DFT-PBE gives monoclinic Cs2PbSe2 (Pm) a computed energy gap of 1.14 eV. hybrid DFT (HSE06) predicts that trigonal LiScTe2 (P-3m1) has a computed energy gap of 1.20 eV. HSE06+D3 gives LiCaSb (Pnma) a computed energy gap of 0.97 eV. DFT (r2SCAN) gives trigonal Ga4Al2O9 (P-3c1) a computed energy gap of 4.45 eV. DFT (r2SCAN) predicts that orthorhombic MgRuB4 (Cmmm) has a computed energy gap of 0.00 eV. DFT (r2SCAN) gives rhombohedral SrCaH2 (R-3m) a computed energy gap of 0.00 eV. r²SCAN+rVV10 gives orthorhombic LiMgCl3 (Imm2) a computed energy gap of 6.19 eV. hybrid DFT (HSE06) predicts that orthorhombic BaSbO2Cl (Cmcm) has a computed energy gap of 4.02 eV. hybrid DFT (HSE06) gives antifluorite rubidium(I) oxide a computed energy gap of 2.68 eV. hybrid DFT (HSE06) predicts that orthorhombic K2Li2TiSe4 (C222) has a computed energy gap of 2.53 eV. DFT (r2SCAN) gives tetragonal Ti3Ag3O (P4/mmm) a computed energy gap of 0.00 eV. r²SCAN+D4 gives HTeO2Cl (P212121) a computed energy gap of 3.54 eV. HSE06+D3 predicts that monoclinic RbMg2InCl6 (P2_1/m) has a computed energy gap of 4.38 eV. r²SCAN+rVV10 gives monoclinic CaGeP2S6 (Pc) a computed energy gap of 2.53 eV. HSE06+D3 predicts that vacancy-ordered double perovskite Cs2PdBr6 (Fm-3m) has a computed energy gap of 1.56 eV. Experimentally, Cs2PdBr6 (Fm-3m) has a band gap of 1.6 eV (indirect). DFT (r2SCAN) gives monoclinic Li2Zn2SiTe5 (C2) a computed energy gap of 1.92 eV. r²SCAN+rVV10 gives rhombohedral TiSnF6 (R-3) a computed energy gap of 2.70 eV. hybrid DFT (HSE06) predicts that Rb2SeI2Br4 (I4/m) has a computed energy gap of 1.88 eV. DFT (r2SCAN) gives monoclinic BaAsS3 (P2_1/c) a computed energy gap of 2.57 eV. DFT (r2SCAN) gives Li2Pd (I4/mcm) a computed energy gap of 0.00 eV. hybrid DFT (HSE06) predicts that trigonal Bi4SnTe7 (P-3m1) has a computed energy gap of 0.68 eV. TASK gives Cd(SCN)2 (P21/c) a computed energy gap of 3.58 eV. G0W0 with spin-orbit coupling gives tetragonal Rb2HgBr2F2 (I4/mmm) a computed energy gap of 4.38 eV. DFT (r2SCAN) gives orthorhombic Sc2NiB2 (Cmmm) a computed energy gap of 0.00 eV. hybrid DFT (HSE06) predicts that orthorhombic thorium(IV) selenide (Amm2) has a computed energy gap of 0.87 eV. hybrid DFT (HSE06) gives tetragonal SmBiV2O8 (I-4m2) (remark: 4f levels left out) a computed energy gap of 4.20 eV. DFT (r2SCAN) predicts that defect pyrochlore CsW2O6 has a computed energy gap of 0.00 eV. evGW0 predicts that cubic Sr2ScAsO6 (Fm-3m) has a computed energy gap of 6.53 eV. DFT (r2SCAN) gives hexagonal molybdenum hemicarbide (P6_3/mmc) a computed energy gap of 0.00 eV. Experimentally, MoC0.5 (alloy, β, hexagonal, P63/mmc) has a band gap of 0 eV (a metal, no gap). hybrid DFT (HSE06) gives Cs2LiYF6 (Fm-3m) a computed energy gap of 9.52 eV. hybrid DFT (HSE06) predicts that trigonal Mo2Te3Se (P3m1) has a computed energy gap of 0.99 eV. rev-vdW-DF2 predicts that ZrSnTe (P4/nmm) has a computed energy gap of 0.00 eV.